Relaxed structures from a DFT study of a neutral Se atom on As's site in clean GaAs(001)-β2(2×4)

They can include metastable forms and reference structures, such as a clean host or a free molecule. Learned potentials proposed many of the starting structures, and made any amorphous part.

A slab (As87Ga76H24Se, net moment 1 μB), relaxed in r2SCAN+rVV10 with the first 56 atoms held:
188
Lattice="15.9741 0 0 0 15.9741 0 0 0 27.5" pbc="T T F"
H 0.833 0 6
H 3.16 0 6
H 7.154 0 6
H 8.82 0 6
H 11.147 0 6
H 15.141 0 6
H 3.16 3.994 6
H 4.827 3.994 6
H 7.154 3.994 6
H 11.147 3.994 6
H 12.814 3.994 6
H 15.141 3.994 6
H 0.833 7.987 6
H 3.16 7.987 6
H 7.154 7.987 6
H 8.82 7.987 6
H 11.147 7.987 6
H 15.141 7.987 6
H 3.16 11.981 6
H 4.827 11.981 6
H 7.154 11.981 6
H 11.147 11.981 6
H 12.814 11.981 6
H 15.141 11.981 6
As 1.997 0 6.994
As 5.99 0 6.994
As 9.984 0 6.994
As 13.977 0 6.994
As 1.997 3.994 6.994
As 5.99 3.994 6.994
As 9.984 3.994 6.994
As 13.977 3.994 6.994
As 1.997 7.987 6.994
As 5.99 7.987 6.994
As 9.984 7.987 6.994
As 13.977 7.987 6.994
As 1.997 11.981 6.994
As 5.99 11.981 6.994
As 9.984 11.981 6.994
As 13.977 11.981 6.994
Ga 1.997 1.997 8.406
Ga 5.99 1.997 8.406
Ga 9.984 1.997 8.406
Ga 13.977 1.997 8.406
Ga 1.997 5.99 8.406
Ga 5.99 5.99 8.406
Ga 9.984 5.99 8.406
Ga 13.977 5.99 8.406
Ga 1.997 9.984 8.406
Ga 5.99 9.984 8.406
Ga 9.984 9.984 8.406
Ga 13.977 9.984 8.406
Ga 1.997 13.977 8.406
Ga 5.99 13.977 8.406
Ga 9.984 13.977 8.406
Ga 13.977 13.977 8.406
As 12.001 1.95 9.823
As 0.02 2.018 9.823
As 4.008 1.953 9.829
As 8.013 2.021 9.83
As 0.02 5.964 9.812
As 4.015 6.034 9.806
As 8.005 5.96 9.806
As 11.999 6.038 9.812
As 4.007 9.947 9.829
As 12.001 9.943 9.823
As 0.02 10.01 9.823
As 8.013 10.014 9.83
As 8.004 13.945 9.809
As 0.02 13.951 9.813
As 4.015 14.018 9.809
As 11.999 14.024 9.812
Ga 0.099 3.997 11.239
Ga 4.033 4.008 11.177
Ga 8.105 4.006 11.246
Ga 12.041 3.999 11.169
Ga 0.048 7.981 11.221
Ga 8.05 7.972 11.209
Ga 0.102 11.987 11.246
Ga 4.034 11.997 11.192
Ga 12.042 11.99 11.178
Ga 0.05 15.964 11.227
Ga 8.047 15.955 11.217
Ga 4.089 7.975 11.276
Ga 12.093 7.984 11.286
Ga 8.1 11.996 11.258
Ga 4.088 15.957 11.283
Ga 12.093 15.966 11.291
As 2.076 4.023 12.641
As 6.053 3.989 12.575
As 10.095 4.026 12.64
As 14.04 4.007 12.586
As 6.052 11.982 12.595
As 10.095 12.016 12.645
As 14.043 12.004 12.593
As 2.058 7.96 12.652
As 6.086 7.989 12.67
As 10.05 7.961 12.652
As 14.071 7.974 12.703
As 2.075 12.017 12.651
As 2.059 15.934 12.661
As 10.049 15.937 12.656
As 14.073 15.949 12.707
As 6.082 15.961 12.682
Ga 2.091 2.01 13.993
Ga 6.055 2.028 14.027
Ga 10.041 2.011 13.988
Ga 14.058 2.04 14.023
Ga 6.063 5.951 14.012
Ga 2.095 10.001 14.002
Ga 6.059 10.016 14.044
Ga 10.035 10.004 13.998
Ga 14.058 10.038 14.029
Ga 14.052 5.938 14.085
Ga 1.992 5.975 14.119
Ga 10.139 5.976 14.121
Ga 6.053 13.936 14.059
Ga 14.069 13.924 14.116
Ga 10.13 13.957 14.142
Ga 1.997 13.957 14.156
As 0.119 2.038 15.375
As 4.07 2.004 15.44
As 8.055 2.032 15.427
As 12.015 2.027 15.371
As 8.062 5.949 15.434
As 4.07 5.954 15.435
As 0.119 10.045 15.38
As 4.066 10.049 15.445
As 12.014 10.025 15.375
As 8.061 10.058 15.439
As 4.058 13.913 15.477
As 8.065 13.91 15.461
As 0.001 5.956 15.599
As 12.128 5.964 15.605
As 0.01 13.94 15.639
As 12.13 13.945 15.613
Ga 4.03 8.001 16.738
Ga 8.091 8.005 16.731
Ga 12.315 0.117 16.838
Ga 12.312 8.111 16.832
Ga 15.8 8.111 16.814
Ga 4.006 15.945 16.8
Ga 8.087 15.964 16.755
Ga 15.86 0.132 16.867
Ga 4.021 3.981 16.875
Ga 8.1 3.99 16.89
Ga 12.23 3.869 16.961
Ga 15.891 3.873 16.969
Ga 15.952 11.848 17.037
Ga 12.228 11.856 16.988
Ga 4.081 11.979 17.01
Ga 8.007 11.981 16.992
As 6.065 8.027 18.047
As 10.173 -0.001 18.098
As 1.951 7.99 18.088
As 10.168 8.012 18.091
As 6.064 15.947 18.069
As 1.966 15.918 18.167
As 14.063 0.71 18.443
As 2.081 3.969 18.405
As 10.054 3.978 18.406
As 14.06 8.695 18.443
As 10.059 11.975 18.409
As 14.055 3.236 18.497
Se 6.067 3.99 18.47
As 14.059 11.222 18.505
As 2.085 12.004 18.457
As 6.056 11.988 18.529
Ga 2.659 6.126 19.416
Ga 9.469 6.14 19.424
Ga 2.655 9.855 19.433
Ga 2.692 1.823 19.451
Ga 9.456 1.838 19.463
Ga 9.451 9.851 19.476
Ga 9.501 14.115 19.488
Ga 6.057 9.782 19.746
Ga 6.068 1.654 19.811
Ga 6.064 6.311 19.752
Ga 6.022 14.194 19.773
Ga 2.205 14.13 19.881
As 4.096 6.707 21.231
As 8.031 6.705 21.242
As 4.102 9.218 21.228
As 4.115 1.291 21.294
As 8.045 1.251 21.287
As 8.001 9.217 21.259
As 8.024 14.712 21.251
As 4.141 14.76 21.297

A slab (As87Ga76H24Se, net moment 1 μB), relaxed in r2SCAN+rVV10 with the first 56 atoms held:
188
Lattice="15.9741 0 0 0 15.9741 0 0 0 27.5" pbc="T T F"
H 0.833 0 6
H 3.16 0 6
H 7.154 0 6
H 8.82 0 6
H 11.147 0 6
H 15.141 0 6
H 3.16 3.994 6
H 4.827 3.994 6
H 7.154 3.994 6
H 11.147 3.994 6
H 12.814 3.994 6
H 15.141 3.994 6
H 0.833 7.987 6
H 3.16 7.987 6
H 7.154 7.987 6
H 8.82 7.987 6
H 11.147 7.987 6
H 15.141 7.987 6
H 3.16 11.981 6
H 4.827 11.981 6
H 7.154 11.981 6
H 11.147 11.981 6
H 12.814 11.981 6
H 15.141 11.981 6
As 1.997 0 6.994
As 5.99 0 6.994
As 9.984 0 6.994
As 13.977 0 6.994
As 1.997 3.994 6.994
As 5.99 3.994 6.994
As 9.984 3.994 6.994
As 13.977 3.994 6.994
As 1.997 7.987 6.994
As 5.99 7.987 6.994
As 9.984 7.987 6.994
As 13.977 7.987 6.994
As 1.997 11.981 6.994
As 5.99 11.981 6.994
As 9.984 11.981 6.994
As 13.977 11.981 6.994
Ga 1.997 1.997 8.406
Ga 5.99 1.997 8.406
Ga 9.984 1.997 8.406
Ga 13.977 1.997 8.406
Ga 1.997 5.99 8.406
Ga 5.99 5.99 8.406
Ga 9.984 5.99 8.406
Ga 13.977 5.99 8.406
Ga 1.997 9.984 8.406
Ga 5.99 9.984 8.406
Ga 9.984 9.984 8.406
Ga 13.977 9.984 8.406
Ga 1.997 13.977 8.406
Ga 5.99 13.977 8.406
Ga 9.984 13.977 8.406
Ga 13.977 13.977 8.406
As 0.02 2.024 9.823
As 4.007 1.957 9.828
As 8.014 2.025 9.829
As 12.001 1.955 9.823
As 0.02 5.965 9.813
As 4.015 6.034 9.808
As 8.004 5.961 9.809
As 11.999 6.037 9.813
As 4.008 9.942 9.829
As 12.001 9.938 9.823
As 0.02 10.005 9.823
As 8.013 10.009 9.83
As 8.004 13.945 9.807
As 0.02 13.952 9.812
As 4.014 14.017 9.806
As 12 14.023 9.811
Ga 0.096 4.002 11.244
Ga 4.036 4.01 11.183
Ga 12.037 4.002 11.177
Ga 0.045 7.978 11.227
Ga 8.053 7.971 11.218
Ga 0.099 11.984 11.239
Ga 4.038 11.994 11.185
Ga 12.039 11.986 11.172
Ga 0.046 15.969 11.221
Ga 8.051 15.957 11.21
Ga 8.109 4.009 11.252
Ga 4.094 7.973 11.283
Ga 12.089 7.98 11.291
Ga 8.103 11.993 11.252
Ga 4.09 15.958 11.275
Ga 12.091 15.969 11.285
As 2.076 4.031 12.644
As 6.055 3.995 12.584
As 14.038 4.019 12.594
As 2.075 12.012 12.641
As 6.054 11.975 12.586
As 10.095 12.009 12.64
As 14.041 11.995 12.586
As 10.095 4.03 12.65
As 2.06 7.956 12.657
As 6.087 7.984 12.683
As 10.051 7.953 12.662
As 14.069 7.966 12.709
As 2.059 15.942 12.652
As 10.049 15.94 12.65
As 6.083 15.964 12.67
As 14.071 15.958 12.702
Ga 2.09 2.014 13.988
Ga 6.073 2.026 14.022
Ga 10.042 2.009 13.991
Ga 14.044 2.049 14.023
Ga 6.079 5.95 14.038
Ga 2.095 10.001 13.998
Ga 6.074 10.017 14.049
Ga 10.035 10.001 14.002
Ga 14.045 10.032 14.029
Ga 6.068 13.935 14.034
Ga 14.035 5.94 14.113
Ga 1.995 5.975 14.136
Ga 10.143 5.974 14.15
Ga 14.053 13.923 14.088
Ga 2.001 13.959 14.127
Ga 10.133 13.956 14.125
As 0.116 2.049 15.37
As 4.077 2.033 15.428
As 8.058 2.044 15.43
As 12.011 2.041 15.379
As 0.116 10.036 15.374
As 4.07 10.034 15.439
As 8.068 10.027 15.449
As 12.012 10.016 15.38
As 4.064 13.918 15.446
As 8.069 13.902 15.445
As 8.067 5.939 15.466
As 4.075 5.957 15.452
As 0.001 5.961 15.613
As 12.124 5.966 15.642
As 0.005 13.941 15.604
As 12.13 13.943 15.598
Ga 4.042 15.965 16.742
Ga 8.103 15.962 16.722
Ga 12.306 0.114 16.819
Ga 15.798 0.122 16.816
Ga 4.047 8.001 16.767
Ga 8.126 7.983 16.785
Ga 15.789 8.117 16.832
Ga 4.046 3.991 16.904
Ga 8.142 3.987 16.938
Ga 12.246 8.126 16.884
Ga 12.16 3.861 17.016
Ga 15.872 3.874 16.979
Ga 12.212 11.858 16.975
Ga 15.885 11.861 16.986
Ga 4.119 11.976 16.96
Ga 8.028 11.966 16.966
As 6.075 15.951 18.045
As 1.959 0.009 18.093
As 1.956 8.006 18.101
As 6.076 8.021 18.069
As 10.177 15.961 18.083
As 10.156 7.947 18.162
As 14.055 0.704 18.435
As 2.084 3.991 18.411
As 2.08 11.968 18.399
As 10.063 11.958 18.403
As 14.044 3.23 18.501
Se 6.074 3.994 18.495
As 10.052 4.022 18.469
As 14.05 8.705 18.45
As 14.048 11.231 18.501
As 6.068 11.972 18.503
Ga 9.484 1.856 19.411
Ga 2.665 14.113 19.441
Ga 9.477 14.099 19.434
Ga 2.684 1.852 19.453
Ga 2.641 6.148 19.468
Ga 2.678 9.844 19.479
Ga 9.45 9.828 19.468
Ga 6.074 14.179 19.72
Ga 6.085 1.675 19.771
Ga 6.12 6.348 19.823
Ga 6.072 9.778 19.762
Ga 9.956 6.166 19.877
As 8.057 1.252 21.234
As 4.126 14.715 21.23
As 8.022 14.716 21.225
As 4.118 1.252 21.26
As 4.092 6.72 21.263
As 8.027 6.763 21.321
As 4.118 9.232 21.272
As 8.002 9.268 21.283

A slab (As87Ga76H24Se, net moment 1 μB), relaxed in r2SCAN+rVV10 with the first 56 atoms held:
188
Lattice="15.9741 0 0 0 15.9741 0 0 0 27.5" pbc="T T F"
H 0.833 0 6
H 3.16 0 6
H 7.154 0 6
H 8.82 0 6
H 11.147 0 6
H 15.141 0 6
H 3.16 3.994 6
H 4.827 3.994 6
H 7.154 3.994 6
H 11.147 3.994 6
H 12.814 3.994 6
H 15.141 3.994 6
H 0.833 7.987 6
H 3.16 7.987 6
H 7.154 7.987 6
H 8.82 7.987 6
H 11.147 7.987 6
H 15.141 7.987 6
H 3.16 11.981 6
H 4.827 11.981 6
H 7.154 11.981 6
H 11.147 11.981 6
H 12.814 11.981 6
H 15.141 11.981 6
As 1.997 0 6.994
As 5.99 0 6.994
As 9.984 0 6.994
As 13.977 0 6.994
As 1.997 3.994 6.994
As 5.99 3.994 6.994
As 9.984 3.994 6.994
As 13.977 3.994 6.994
As 1.997 7.987 6.994
As 5.99 7.987 6.994
As 9.984 7.987 6.994
As 13.977 7.987 6.994
As 1.997 11.981 6.994
As 5.99 11.981 6.994
As 9.984 11.981 6.994
As 13.977 11.981 6.994
Ga 1.997 1.997 8.406
Ga 5.99 1.997 8.406
Ga 9.984 1.997 8.406
Ga 13.977 1.997 8.406
Ga 1.997 5.99 8.406
Ga 5.99 5.99 8.406
Ga 9.984 5.99 8.406
Ga 13.977 5.99 8.406
Ga 1.997 9.984 8.406
Ga 5.99 9.984 8.406
Ga 9.984 9.984 8.406
Ga 13.977 9.984 8.406
Ga 1.997 13.977 8.406
Ga 5.99 13.977 8.406
Ga 9.984 13.977 8.406
Ga 13.977 13.977 8.406
As 0.019 2.024 9.823
As 4.008 1.959 9.829
As 8.013 2.026 9.829
As 12.001 1.954 9.823
As 0.02 5.966 9.812
As 4.015 6.034 9.809
As 8.004 5.961 9.809
As 12 6.038 9.812
As 4.008 9.941 9.829
As 12.001 9.938 9.823
As 0.02 10.005 9.823
As 8.014 10.009 9.83
As 0.021 13.949 9.811
As 8.004 13.944 9.807
As 4.015 14.018 9.808
As 11.999 14.022 9.811
Ga 0.101 4.003 11.243
Ga 4.037 4.012 11.187
Ga 12.04 4.003 11.173
Ga 0.049 7.978 11.228
Ga 8.049 7.971 11.219
Ga 0.102 11.982 11.24
Ga 4.036 11.993 11.184
Ga 12.039 11.985 11.174
Ga 0.053 15.967 11.216
Ga 8.045 15.957 11.209
Ga 8.099 4.009 11.252
Ga 4.093 7.972 11.285
Ga 12.089 7.981 11.291
Ga 8.102 11.992 11.253
Ga 4.089 15.961 11.276
Ga 12.091 15.968 11.284
As 2.076 4.032 12.647
As 6.054 3.997 12.591
As 10.093 4.032 12.641
As 14.04 4.02 12.591
As 2.076 12.013 12.643
As 6.052 11.972 12.584
As 10.095 12.007 12.643
As 14.042 11.991 12.585
As 10.047 15.938 12.647
As 2.059 7.957 12.659
As 6.087 7.982 12.686
As 10.05 7.955 12.66
As 14.069 7.967 12.709
As 2.059 15.947 12.653
As 6.082 15.969 12.673
As 14.076 15.95 12.694
Ga 2.101 2.018 13.996
Ga 6.058 2.028 14.034
Ga 10.025 2.012 13.976
Ga 14.065 2.042 14.007
Ga 2.098 10.002 14
Ga 10.032 9.998 14.006
Ga 14.048 10.03 14.033
Ga 6.059 13.935 14.027
Ga 14.045 5.942 14.112
Ga 2.005 5.977 14.14
Ga 6.069 5.952 14.052
Ga 10.129 5.972 14.139
Ga 6.071 10.015 14.05
Ga 14.061 13.919 14.086
Ga 2.004 13.963 14.127
Ga 10.128 13.956 14.124
As 12.014 2.009 15.341
As 8.06 2.048 15.43
As 0.121 2.051 15.374
As 4.071 2.056 15.444
As 0.118 10.036 15.377
As 4.07 10.035 15.443
As 12.011 10.011 15.383
As 4.063 13.928 15.447
As 8.06 13.898 15.435
As 4.068 5.945 15.464
As 8.075 5.938 15.471
As 8.066 10.024 15.452
As 0.003 5.962 15.616
As 12.115 5.983 15.632
As 0.008 13.942 15.604
As 12.133 13.935 15.591
Ga 4.052 0.005 16.741
Ga 8.062 15.957 16.709
Ga 12.328 0.104 16.806
Ga 15.816 0.122 16.82
Ga 4.059 7.995 16.764
Ga 8.094 7.983 16.792
Ga 15.801 8.119 16.838
Ga 12.277 3.85 16.904
Ga 7.955 3.984 16.944
Ga 12.251 8.134 16.905
Ga 15.902 3.877 16.99
Ga 4.126 3.999 16.971
Ga 12.214 11.855 16.978
Ga 15.893 11.863 16.99
Ga 4.117 11.983 16.956
Ga 8.015 11.968 16.963
As 10.174 15.927 18.03
As 1.968 0.016 18.098
As 6.069 0.01 18.07
As 1.963 8.004 18.099
As 6.069 8.009 18.098
As 10.142 7.961 18.161
As 14.057 0.702 18.431
Se 10.01 3.944 18.401
As 2.084 3.99 18.409
As 2.081 11.97 18.399
As 10.055 11.965 18.395
As 14.039 3.227 18.496
As 6.071 4.016 18.537
As 14.06 8.708 18.459
As 14.051 11.234 18.504
As 6.062 11.985 18.499
Ga 9.444 1.764 19.386
Ga 2.669 14.116 19.441
Ga 9.473 14.1 19.433
Ga 2.685 1.86 19.47
Ga 2.652 6.143 19.467
Ga 2.676 9.844 19.477
Ga 9.43 9.846 19.466
Ga 6.068 1.791 19.728
Ga 6.073 14.194 19.718
Ga 6.113 6.248 19.772
Ga 6.054 9.793 19.757
Ga 9.921 6.264 19.973
As 8.029 1.271 21.226
As 4.114 6.729 21.249
As 4.131 14.712 21.231
As 8.027 14.734 21.223
As 4.14 1.245 21.253
As 4.113 9.237 21.271
As 7.979 9.322 21.288
As 7.941 6.827 21.361

A slab (As87Ga76H24Se, net moment 1 μB), relaxed in r2SCAN+rVV10 with the first 56 atoms held:
188
Lattice="15.9741 0 0 0 15.9741 0 0 0 27.5" pbc="T T F"
H 0.833 0 6
H 3.16 0 6
H 7.154 0 6
H 8.82 0 6
H 11.147 0 6
H 15.141 0 6
H 3.16 3.994 6
H 4.827 3.994 6
H 7.154 3.994 6
H 11.147 3.994 6
H 12.814 3.994 6
H 15.141 3.994 6
H 0.833 7.987 6
H 3.16 7.987 6
H 7.154 7.987 6
H 8.82 7.987 6
H 11.147 7.987 6
H 15.141 7.987 6
H 3.16 11.981 6
H 4.827 11.981 6
H 7.154 11.981 6
H 11.147 11.981 6
H 12.814 11.981 6
H 15.141 11.981 6
As 1.997 0 6.994
As 5.99 0 6.994
As 9.984 0 6.994
As 13.977 0 6.994
As 1.997 3.994 6.994
As 5.99 3.994 6.994
As 9.984 3.994 6.994
As 13.977 3.994 6.994
As 1.997 7.987 6.994
As 5.99 7.987 6.994
As 9.984 7.987 6.994
As 13.977 7.987 6.994
As 1.997 11.981 6.994
As 5.99 11.981 6.994
As 9.984 11.981 6.994
As 13.977 11.981 6.994
Ga 1.997 1.997 8.406
Ga 5.99 1.997 8.406
Ga 9.984 1.997 8.406
Ga 13.977 1.997 8.406
Ga 1.997 5.99 8.406
Ga 5.99 5.99 8.406
Ga 9.984 5.99 8.406
Ga 13.977 5.99 8.406
Ga 1.997 9.984 8.406
Ga 5.99 9.984 8.406
Ga 9.984 9.984 8.406
Ga 13.977 9.984 8.406
Ga 1.997 13.977 8.406
Ga 5.99 13.977 8.406
Ga 9.984 13.977 8.406
Ga 13.977 13.977 8.406
As 0.02 2.018 9.823
As 4.008 1.956 9.829
As 8.013 2.022 9.829
As 12.001 1.951 9.823
As 0.02 5.96 9.812
As 4.015 6.03 9.809
As 8.004 5.958 9.808
As 12 6.035 9.811
As 4.007 9.946 9.828
As 12.001 9.941 9.823
As 0.02 10.008 9.822
As 8.013 10.013 9.829
As 8.004 13.948 9.809
As 0.02 13.953 9.812
As 4.015 14.023 9.809
As 11.999 14.025 9.812
Ga 0.101 3.994 11.243
Ga 4.037 4.006 11.187
Ga 12.04 3.999 11.172
Ga 0.052 7.978 11.218
Ga 8.046 7.972 11.21
Ga 0.102 11.988 11.24
Ga 4.036 11.999 11.185
Ga 12.038 11.99 11.174
Ga 0.05 15.966 11.226
Ga 8.049 15.958 11.218
Ga 8.099 4.005 11.251
Ga 4.09 7.973 11.276
Ga 12.091 7.981 11.284
Ga 8.102 11.996 11.253
Ga 4.093 15.962 11.285
Ga 12.089 15.969 11.29
As 2.076 4.022 12.647
As 6.053 3.989 12.591
As 10.093 4.022 12.639
As 14.039 4.004 12.591
As 10.048 7.955 12.648
As 2.076 12.015 12.644
As 6.053 11.988 12.585
As 10.094 12.018 12.644
As 14.042 12.005 12.585
As 2.059 7.951 12.653
As 6.082 7.985 12.673
As 14.075 7.971 12.696
As 2.059 15.941 12.659
As 10.049 15.939 12.659
As 6.087 15.972 12.686
As 14.071 15.953 12.706
Ga 2.097 2.01 14.002
Ga 10.032 2.013 13.995
Ga 14.049 2.038 14.033
Ga 6.058 5.954 14.034
Ga 2.096 9.997 13.989
Ga 6.058 10.021 14.028
Ga 10.034 10 13.987
Ga 14.059 10.037 14.015
Ga 6.068 2.029 14.052
Ga 14.064 5.939 14.084
Ga 2.008 5.968 14.134
Ga 10.119 5.97 14.117
Ga 6.072 13.941 14.051
Ga 14.05 13.925 14.105
Ga 2.006 13.959 14.139
Ga 10.125 13.958 14.144
As 0.117 2.045 15.382
As 4.069 2.037 15.448
As 12.002 1.999 15.385
As 8.063 5.933 15.446
As 0.121 10.036 15.37
As 4.066 10.028 15.432
As 12.019 10.026 15.359
As 8.057 10.057 15.421
As 8.071 2.044 15.454
As 4.067 5.926 15.46
As 4.068 13.921 15.459
As 8.07 13.932 15.469
As 0.008 5.954 15.608
As 12.126 5.975 15.584
As 0.005 13.944 15.613
As 12.125 13.948 15.615
Ga 4.053 7.985 16.741
Ga 8.062 8.005 16.71
Ga 8.096 0.008 16.794
Ga 15.8 0.123 16.838
Ga 12.331 8.116 16.813
Ga 15.815 8.111 16.822
Ga 4.057 15.968 16.764
Ga 12.251 0.096 16.893
Ga 12.292 3.882 16.902
Ga 7.952 3.989 16.944
Ga 15.9 3.874 16.994
Ga 4.124 3.975 16.971
Ga 12.211 11.853 16.975
Ga 15.895 11.859 16.988
Ga 4.117 11.966 16.957
Ga 8.016 11.98 16.963
As 10.171 8.054 18.034
As 1.962 0.012 18.102
As 1.969 7.998 18.097
As 6.068 7.982 18.071
As 6.068 15.958 18.096
As 10.144 0.06 18.162
As 2.084 3.969 18.411
Se 10.005 4.013 18.405
As 14.064 8.694 18.438
As 2.081 11.964 18.4
As 10.057 11.969 18.395
As 14.048 0.714 18.452
As 14.035 3.241 18.505
As 6.068 3.952 18.536
As 14.05 11.219 18.496
As 6.063 11.956 18.5
Ga 2.664 6.123 19.441
Ga 9.452 6.212 19.363
Ga 2.659 14.114 19.448
Ga 9.453 14.117 19.433
Ga 2.675 1.84 19.498
Ga 2.687 9.84 19.47
Ga 9.456 9.854 19.462
Ga 6.065 6.183 19.712
Ga 6.072 9.755 19.736
Ga 6.057 14.157 19.738
Ga 6.117 1.728 19.787
Ga 9.909 1.74 19.981
As 4.129 6.713 21.23
As 8.031 6.689 21.206
As 8.019 9.199 21.247
As 4.108 14.694 21.247
As 4.127 1.227 21.274
As 4.138 9.22 21.255
As 7.992 14.619 21.259
As 7.945 1.137 21.37

A slab (As87Ga76H24Se, net moment 1 μB), relaxed in r2SCAN+rVV10 with the first 56 atoms held:
188
Lattice="15.9741 0 0 0 15.9741 0 0 0 27.5" pbc="T T F"
H 0.833 0 6
H 3.16 0 6
H 7.154 0 6
H 8.82 0 6
H 11.147 0 6
H 15.141 0 6
H 3.16 3.994 6
H 4.827 3.994 6
H 7.154 3.994 6
H 11.147 3.994 6
H 12.814 3.994 6
H 15.141 3.994 6
H 0.833 7.987 6
H 3.16 7.987 6
H 7.154 7.987 6
H 8.82 7.987 6
H 11.147 7.987 6
H 15.141 7.987 6
H 3.16 11.981 6
H 4.827 11.981 6
H 7.154 11.981 6
H 11.147 11.981 6
H 12.814 11.981 6
H 15.141 11.981 6
As 1.997 0 6.994
As 5.99 0 6.994
As 9.984 0 6.994
As 13.977 0 6.994
As 1.997 3.994 6.994
As 5.99 3.994 6.994
As 9.984 3.994 6.994
As 13.977 3.994 6.994
As 1.997 7.987 6.994
As 5.99 7.987 6.994
As 9.984 7.987 6.994
As 13.977 7.987 6.994
As 1.997 11.981 6.994
As 5.99 11.981 6.994
As 9.984 11.981 6.994
As 13.977 11.981 6.994
Ga 1.997 1.997 8.406
Ga 5.99 1.997 8.406
Ga 9.984 1.997 8.406
Ga 13.977 1.997 8.406
Ga 1.997 5.99 8.406
Ga 5.99 5.99 8.406
Ga 9.984 5.99 8.406
Ga 13.977 5.99 8.406
Ga 1.997 9.984 8.406
Ga 5.99 9.984 8.406
Ga 9.984 9.984 8.406
Ga 13.977 9.984 8.406
Ga 1.997 13.977 8.406
Ga 5.99 13.977 8.406
Ga 9.984 13.977 8.406
Ga 13.977 13.977 8.406
As 0.02 2.02 9.816
As 4.011 1.956 9.82
As 8.009 2.025 9.821
As 12 1.951 9.816
As 0.02 5.97 9.814
As 4.014 6.041 9.813
As 8.006 5.97 9.814
As 12 6.041 9.814
As 4.008 9.944 9.828
As 12.001 9.94 9.824
As 0.019 10.008 9.823
As 8.013 10.012 9.829
As 0.02 13.947 9.814
As 8.006 13.938 9.814
As 4.014 14.01 9.813
As 12 14.018 9.814
Ga 0.102 3.997 11.232
Ga 4.045 4.007 11.173
Ga 8.093 4.006 11.241
Ga 12.036 3.999 11.163
Ga 0.047 7.985 11.23
Ga 8.057 7.984 11.227
Ga 0.098 11.982 11.249
Ga 4.03 11.984 11.198
Ga 12.041 11.983 11.182
Ga 0.05 15.967 11.215
Ga 8.042 15.96 11.203
Ga 4.083 7.985 11.292
Ga 12.092 7.986 11.294
Ga 8.11 11.983 11.265
Ga 4.098 15.962 11.269
Ga 12.088 15.968 11.28
As 2.086 4.014 12.621
As 6.053 3.995 12.587
As 10.084 4.014 12.621
As 14.04 4.003 12.571
As 6.054 11.978 12.593
As 14.04 11.99 12.603
As 2.067 15.952 12.634
As 10.04 15.951 12.634
As 2.048 7.974 12.675
As 6.084 7.986 12.683
As 10.061 7.974 12.675
As 14.071 7.98 12.716
As 2.065 11.996 12.663
As 10.105 11.996 12.663
As 6.085 15.971 12.675
As 14.071 15.962 12.689
Ga 2.1 2.011 13.988
Ga 6.065 2.03 14.037
Ga 10.031 2.011 13.987
Ga 14.051 2.045 14.02
Ga 6.066 5.954 14.042
Ga 6.065 10.017 14.046
Ga 6.066 13.942 14.04
Ga 14.052 5.927 14.073
Ga 2.022 5.956 14.097
Ga 10.11 5.956 14.097
Ga 2.042 10.003 14.063
Ga 10.09 10.002 14.063
Ga 14.052 10.035 14.064
Ga 14.053 13.937 14.085
Ga 2.02 13.975 14.103
Ga 10.112 13.975 14.103
As 0.122 2.047 15.365
As 4.068 2.046 15.436
As 12.009 2.032 15.366
As 8.063 2.056 15.435
As 8.07 5.925 15.449
As 4.062 10.035 15.447
As 8.07 10.045 15.447
As 4.065 13.927 15.449
As 8.067 13.917 15.449
As 0.031 5.9 15.549
As 4.063 5.935 15.45
As 0.064 10.041 15.493
As 12.068 10.029 15.494
As 12.101 5.907 15.551
As 0.032 13.976 15.559
As 12.1 13.982 15.559
Ga 4.054 0.002 16.746
Ga 8.079 0.002 16.735
Ga 4.049 7.986 16.747
Ga 8.085 7.986 16.736
Ga 12.299 0.12 16.822
Ga 15.809 0.123 16.81
Ga 12.268 7.99 16.821
Ga 15.842 7.992 16.81
Ga 12.218 3.861 16.973
Ga 15.89 3.864 16.982
Ga 4.118 3.987 16.956
Ga 8.017 3.987 16.964
Ga 4.121 11.981 16.959
Ga 8.015 11.98 16.968
Ga 12.234 11.978 17.018
Ga 15.874 11.98 17.026
As 1.964 0.013 18.093
As 6.069 0.004 18.077
As 10.164 0.013 18.091
As 1.962 7.989 18.116
As 6.069 7.985 18.076
As 10.167 7.988 18.114
As 14.058 0.696 18.425
As 2.079 3.977 18.397
As 10.058 3.977 18.399
Se 14.058 8.066 18.375
As 2.085 11.983 18.401
As 10.053 11.983 18.403
As 14.052 3.228 18.493
As 6.066 3.985 18.501
As 6.066 11.978 18.507
As 14.051 11.906 18.61
Ga 2.676 14.125 19.447
Ga 9.458 14.125 19.448
Ga 2.682 1.852 19.469
Ga 9.452 1.852 19.469
Ga 2.663 6.114 19.456
Ga 9.471 6.114 19.457
Ga 2.673 9.853 19.468
Ga 9.462 9.853 19.468
Ga 6.068 1.78 19.74
Ga 6.068 6.195 19.726
Ga 6.068 9.766 19.735
Ga 6.069 14.191 19.73
As 4.125 6.72 21.24
As 8.011 6.721 21.242
As 4.125 14.716 21.245
As 8.011 14.716 21.247
As 4.13 1.249 21.259
As 8.006 1.249 21.261
As 4.127 9.229 21.25
As 8.009 9.23 21.252
